Calculated properties

SrAuScS$_3$ (P2$_1$/m, monoclinic); r2SCAN; Re ε$_r$ at 633 nm wavelength 6.5; ε″(633 nm) 3.4